Calculated properties

Compound & Space group & Case & Theory & Remark & Result \\
\hline
β-trisilicon tetranitride & - & missing Si atom paired with H in an interstitial position ($\mathrm{v_{Si}}$–$\mathrm{H_{i}}$), overall spin moment 1 μB when the defect charge is -2, 0 μB when it is -3 & HISS & one charge is never the lowest (negative U); such barriers missed their lab check, and real ones can be far lower & electron capture barrier E$_{b}$ (classical, CCD, initial charge state q = -2) 1.88 eV; Marcus barrier height for electron trapping at the defect with charge -2 2.02 eV; Marcus hole-capture barrier, q = -3 0.88 eV \\
the reaction SiH3N(CH3)2* → N(CH3)2* + SiH3* on Si-terminated Mo3Si(110) precovered with 5.9 I per nm² & - & 1.35 nm² cell & harmonic transition-state theory on optB88-vdW//rev-vdW-DF2 & the same calculation in rev-vdW-DF2 missed its lab check on clean surfaces' barriers; the layer rearranges into a higher form than its reference, and a lower one may exist; may be too fast, as any rise to the separated fragments isn't counted & log10(k$_{f}$/s⁻¹) at 200 °C -15.7; log10(k$_{f}$/s⁻¹) at 300 °C -11.3; log10(k$_{f}$/s⁻¹) at 400 °C -8.2; log10(reaction probability per collision from the gas) at 300 °C, site blocking by the layer ignored -23.4 \\
dried amorphous SiO2, with strained, exposed Si and 1.4 free OH per nm² & - & reaction O-H* + WF6 → O-WF5* + HF (first ligand exchange), slab area 1.45 nm² per cell & rev-vdW-DF2//r2SCAN+rVV10 & not checked against measurements; may bind too strongly, as part of the slab is held; one patch of a glass that a learned potential made & E(pre-reaction complex) − E(surface) − E(gas-phase reactant) -0.38 eV \\
gaseous tBuCOOH & - & name: pivalic acid & binary-encounter-Bethe (BEB) theory on G0W0 levels//ωB97X-D3(BJ) & not checked against measurements & total ionisation cross section σ$_{ion}$ for 12 eV electrons 0.105 Å²; total ionisation cross section σ$_{ion}$ for 15 eV electrons 1.28 Å²; total ionisation cross section σ$_{ion}$ for 20 eV electrons 4.72 Å²; total ionisation cross section σ$_{ion}$ for 30 eV electrons 10.1 Å²; total ionisation cross section σ$_{ion}$ for 50 eV electrons 15.0 Å²; total ionisation cross section σ$_{ion}$ for 70 eV electrons 16.3 Å² \\
scission of Al(C$_{2}$H$_{5}$)$_{3}$Br* into Al(C$_{2}$H$_{5}$)$_{2}$Br* and C$_{2}$H$_{5}$* on Al-terminated ZrAl$_{3}$ (110) in the D0₂₃ (ZrAl3-type) structure & - & - & rev-vdW-DF2 & - & length of the breaking Al-C bond in the transition state 2.98 angstrom; magnitude of the imaginary frequency at the transition state in the rigid-slab approximation 20 1/cm; net adsorbate charge at the transition state from Bader analysis -0.84 e; ΔZPE‡ (forward) 0.01 eV \\
a-InGaZnO$_{4}$ (cooling rate 3 K/ps) & - & O atom (bonded to 1 In, 1 Ga and 2 Zn; to 2 In, 1 Ga and 1 Zn without the defect; 3.39 Å from the defect) at an O vacancy (charge 0; the missing O was bonded to 2 In and 2 Zn; nearest metals In at 1.9 Å, In at 1.9 Å, Zn at 2.2 Å, Zn at 2.3 Å and Ga at 3.4 Å) & DFT (r2SCAN) & not checked against measurements; a learned potential made the glass; with the core hole its sign may differ & O 1s binding energy shift in the initial-state approximation, relative to the O mean in the pristine film -0.18 eV; change in the atom's initial-state O 1s binding energy on introducing the defect -0.34 eV \\
Au_1 on clean GaAs(110) & - & - & DFT (PBEsol) & the same calculation in r2SCAN+rVV10 missed its lab check on barriers & adatom migration barrier for hopping in the most favorable direction 0.041 eV; surface migration energy by the hopping mechanism, second easiest direction 0.874 eV \\
monoclinic hafnium(IV) oxide & P2$_{1}$/c, no. 14 & Te replacing O ($\mathrm{Te_{O}}$), charge +2, on the O site with 3 Hf at 2.04 to 2.14 Å, atom: O with 3 Hf at 2.09 to 2.26 Å and 1 Te at 2.21 Å, 2.2 Å from the defect & DFT (r2SCAN) & - & O Bader charge q (ground state) -1.26 e; Δq$_{Bader}$(O) relative to the pristine bulk 0.03 e \\
added nitrogen atom in amorphous W$_{4}$N & - & average over structural realizations & r2SCAN on a learned potential's geometries & a learned potential made the glass; too high, as those sites weren't relaxed in DFT & median energy of its other sites above the most stable 1.96 eV \\
elementary step PtHF$_{5}$* + * → PtF$_{5}$* + H* on Pt(111) & - & - & RPBE//rev-vdW-DF2 & the path may rise further; only an estimate, as no saddle converged; further bonds break past the saddle & forward barrier E$_{a}$,fwd, referenced to the adsorbed reactant 1.28 eV \\
baddeleyite (zirconium(IV) oxide) & - & Al replacing Zr paired with Ta replacing Zr ($\mathrm{Al_{Zr}}$–$\mathrm{Ta_{Zr}}$), charge +1, spin 1/2, about C1 symmetry, nucleus: Zr with 7 O at 2.04 to 2.36 Å, 2.36 Å from the atom with the most spin & DD-PBE0 on HSE06 geometries & a lower, rearranged state exists; the isotropic part lacks core polarization & b(⁹¹Zr) (axial hf coupling, A∥ = a + 2b) 0.57 MHz \\
Cu(110) with no preadsorbed species & - & band of the symmetric Cu-N stretch of N bonded to two C and two Cu (mixed with the motion of the slab's own bonds; one mode per cell) at the reacting site after the step SiMe3(NMe2) → SiMe3* + NMe2*, supercell cross-section 1.1 nm² & r2SCAN+rVV10 & not checked against measurements; the product may have lower forms & integrated IR absorption intensity per cell, polarised along the surface normal 0.6 km/mol \\
reaction Ir(Cp)* + H* → Ir* + CpH* on Ir(100) & - & - & optB88-vdW//rev-vdW-DF2 & the same calculation in rev-vdW-DF2 missed its lab check; only an estimate, as no saddle converged & reaction barrier referenced to the separately adsorbed reactants 2.13 eV \\
initially bare Si0.5Ge0.5(100), with buckled dimers (p(2×2)), after adsorbing 6.5 H per nm² & - & 1.23 nm² cell & r2SCAN+rVV10 & from a provisional projection; one random arrangement of the alloy & pre-modification mean ICOHP of intact back-bonds to Ge and Si at surface Si sites that receive 1 added H -5.56 eV; ICOHP_avg of unbroken back bonds to Ge and Si (modified surface, surface Si bonded to 1 added H) -5.32 eV \\
gaseous SiEt2Cl & - & name: chlorodiethylsilicon & G0W0@ωB97X-D3(BJ)//ωB97X-D3(BJ) & not checked against measurements & ionisation energy of occupied level 7, counted from the highest, degenerate levels grouped 13.1 eV; ionisation energy of occupied level 8, counted from the highest, degenerate levels grouped 13.3 eV; ionisation energy of occupied level 9, counted from the highest, degenerate levels grouped 14.3 eV; ionisation energy of occupied level 10, counted from the highest, degenerate levels grouped 15.1 eV; ionisation energy of occupied level 11, counted from the highest, degenerate levels grouped 15.6 eV; ionisation energy of occupied level 12, counted from the highest, degenerate levels grouped 16.2 eV \\
wet-etch step in which H$_{3}$PO$_{4}$ in water breaks the W-O bond of the WO$_{3}$ cluster model WO$_{2}$(OH)-OWO$_{2}$OH & - & explicit solvation by 4 further H2O, 1 mol dm⁻³ etchant, mechanism in which the metal first coordinates the new ligand & ωB97M-V/SMD//B3LYP-D4 & this method missed its lab check; the vibrations don't confirm a saddle; includes the metal's uptake of water; the metal may hold too few waters; forms with a further bridge, which can be much lower, were left out & Gibbs free energy of the first transition state (W-O bond formation) relative to the separated reactants at 25 °C -16.8 kJ mol⁻¹ \\
CdTe (F-43m) with I on 1.56% of the Te sites (2.3×10²⁰ cm⁻³) & - & periodic array of neutral dopants, at the undoped r2SCAN+rVV10 lattice, no spin-orbit coupling & TASK on r2SCAN geometries & the same calculation in HSE06 missed its lab check & E$_{F}$ − E$_{VBM}$ 2.621 eV; absorption-edge blueshift 0.709 eV; m*$_{e}$,opt 0.300 mₑ; unscreened plasma energy ħω_p 1.02 eV \\
free-standing (001) slab of polar orthorhombic (Pca21) Hf$_{0.5}$Zr$_{0.5}$O$_{2}$ with 6 cation layers & - & c as polar axis, alternating Hf and Zr planes, 1×2 cell, positive face terminated by 2 OH⁻ and negative face by 2 H⁺, 2 La for Hf with 1 O vacancy per cell of 53 Å², dopants in the outermost cation layer on the negative side & LDA on r2SCAN+rVV10 geometries & the same calculation in r2SCAN+rVV10 missed its lab check; includes a rearrangement of a face with the dopants in the middle & E$_{seg}$(La) relative to mid-slab sites (negative if the segregated site is preferred) -0.787 eV per La \\
alpha-aluminum(III) oxide & - & La replacing Al paired with a missing O atom ($\mathrm{La_{Al}}$–$\mathrm{v_{O}}$), charge -1, spin 1/2, about C1 symmetry, nucleus: O with 4 Al at 1.85 to 1.97 Å, 3.62 Å from the atom with the most spin & r2SCAN on HSE06 geometries & - & ¹⁷O quadrupole coupling constant 1.90 MHz; atomic spin population (Voronoi partitioning) 0.035 electrons \\
gaseous GaCl3(PMe3) & - & name: trichloro(trimethylphosphine)gallium & binary-encounter-Bethe (BEB) theory on G0W0 levels//ωB97X-D3(BJ) & this method missed its lab check & maximum total electron ionization cross section σ$_{max}$ 25.6 Å² \\
strontium-doped antipolar orthorhombic Pbca HfO$_{2}$ with 6.25% of cation sites taken by Sr, 3.12% of O sites vacant for charge compensation and dopants filling consecutive adjacent cation planes normal to the polar-phase c axis & - & σ = 0, Hf$_{30}$Sr$_{2}$O$_{62}$ supercell & r2SCAN+rVV10 & not checked against measurements & calculated band-gap energy (counting any defect levels) 4.38 eV \\
oxygen solute at the Σ5 (310)[001] coincidence-site-lattice symmetric tilt boundary in bcc tungsten & - & ground-state interstitial site, Γ = 1/0.79 atoms/nm² & DFT (r2SCAN) & this method missed its lab check & segregation energy with respect to the interstitial solute in bulk W (negative if bound) -2.74 eV \\
4H-SiC & P63mc & Cl on C's site next to a vacancy of Si, on the hexagonal site of C and the quasi-cubic site of Si, net spin 2 μB at charge +1 and 1 μB at charge 0 & DD-r2SCAN & the spin is unsure; from an extrapolated curve; such barriers missed their lab check, and real ones can be far lower & electron capture barrier E$_{b}$ (classical, CCD, initial charge state q = +1) 2.12 eV; classical hole trapping barrier from configuration-coordinate potential energy curves, defect charge 0 before capture 2.33 eV \\
ZrO$_{2}$-on-SiO$_{2}$ dielectric stack on the (001) surface of silicon & - & O atom (bonded to 2 Si at 1.65 to 1.66 Å with an angle of 144°; 6.9 Å from the defect's centre; 0.1 Å into the Si from the Si/SiO2 interface at the channel's upper face) at interstitial H (charge -1; 2.7 Å into the amorphous SiO2 from the SiO2/ZrO2 interface nearest the channel's upper face) in a stack & r2SCAN ΔSCF on HSE06 geometries & atoms' shifts narrowly missed their lab check; one small model of the interface & ΔE$_{B}$(O 1s) relative to the same atom in the defect-free system -0.05 eV \\
SiH$_{3}$Cl* dissociation to SiH$_{3}$* + Cl* over Si-precovered, Si-terminated NiSi$_{2}$(111) (15.6 adatoms/nm²) & - & cell cross-section 1.15 nm^2 & harmonic transition-state theory on RPBE//rev-vdW-DF2 & - & log10 of the reactive uptake coefficient per gas-surface collision at T = 300 °C -12.3 \\
gaseous Ir(CO)(PF3) & - & name: carbonyl(trifluorophosphine)iridium & binary-encounter-Bethe (BEB) theory on G0W0 levels//ωB97X-D3(BJ) & not checked against measurements & total ionisation cross section σ$_{ion}$ for 70 eV electrons 15.9 Å²; total ionisation cross section σ$_{ion}$ for 100 eV electrons 16.0 Å²; total ionisation cross section σ$_{ion}$ for 200 eV electrons 13.6 Å²; total ionisation cross section σ$_{ion}$ for 500 eV electrons 8.45 Å²; total ionisation cross section σ$_{ion}$ for 1000 eV electrons 5.25 Å² \\
rupture of the silicon–silicon bond in a SiF$_{3}$-SiH$_{3}$ cluster representing silicon by HF together with H$_{3}$O⁺ in aqueous medium & - & associative route in 1 M pre-associated etchant with 3 extra explicit solvent waters & DLPNO-CCSD(T)/CBS//B3LYP-D4 plus ωB97M-V/SMD solvation & this method missed its lab check & Gibbs free energy barrier at 25 °C (largest rise from the reactants or any preceding minimum) 143.9 kJ mol⁻¹; log10 of the Eyring rate constant per bond (s⁻¹) at 25 °C and 1 M preassociated etchant -12.4 \\
H/Ge(111) (1 ML, on-top sites) & - & ordered monolayer of the alkyne C20H38 (Ge-H* + R-C≡CH → Ge-CH=CHR*, R = octadecyl), 4.81 molecules per square nanometre, with 2 in the computational cell & r2SCAN+rVV10 on rev-vdW-DF2 geometries & this kind of calculation missed its lab check; such changes were mostly too negative & coating-induced work function change Δφ from the vacuum level shift under flat-band conditions -1.11 eV \\
Ni/Rh(100) (single adatom) & - & - & transition-state theory on RPBE with r2SCAN+rVV10's prefactor & the same calculation in r2SCAN+rVV10 missed its lab check on barriers & single-path hopping rate in the most favourable direction at 25 °C 3.4 s⁻¹; single-path hopping rate in the most favourable direction at 100 °C 900 s⁻¹; single-path hopping rate in the most favourable direction at 250 °C 520000 s⁻¹; single-path hopping rate in the most favourable direction at 400 °C 1.8e+07 s⁻¹ \\
tetragonal (P42/nmc) Hf0.5Zr0.5O2 with Ba on 6.25% of the cation sites and compensating vacancies on 3.12% of the O sites & - & clamped to the polar phase's (111) plane at 0% biaxial strain, in its own lowest orientation, one quasi-random Hf15Zr15Ba2O62 cell & DFT (PBEsol) & the same calculation in r2SCAN+rVV10 missed its lab check; the tetragonal cell is distorted, and is tetragonal only on average & energy difference from the polar Pca2_1 film, E − E$_{film}$(Pca2_1) -3.0 meV per formula unit \\
cubic Y2O3 & Ia-3 & Zn on Y's site, charge +1, spin 1, on the Y site with 6 O at a mean 2.28 Å, about C2 symmetry, nucleus: O with 4 Y at 2.24 to 2.38 Å, 2.8 Å from the atom with the most spin, mean of 2 alike & PBEsol on HSE06 geometries & a lower, rearranged state exists; the sign means little, as η is near 1 & ¹⁷O quadrupole coupling constant -1.95 MHz \\
a shorted capacitor of wurtzite AlN (0001) between O-ended IrO2(101) electrodes & - & 8 cation planes thick, rutile IrO2 strained to fit the film, single domain, polarized from bottom to top, with one N vacancy in the outermost layer at the top interface, one per 50 Å², neutral cell, planes counted from the interface that the polarization points away from & r2SCAN+rVV10 & not checked against measurements; an electrode reconstructed & defect-induced Δ(E$_{band}$ − E$_{F}$) in cation plane 7 0.05 eV; defect-induced Δ(E$_{band}$ − E$_{F}$) in cation plane 8 -0.09 eV \\